First-principles data

isolated Pt(ads) on biaxially strained W(110) (ε = −1.5%, compressive); PBEsol (remark: not checked against measurements); hopping diffusion barrier in the easiest direction: 0.651 eV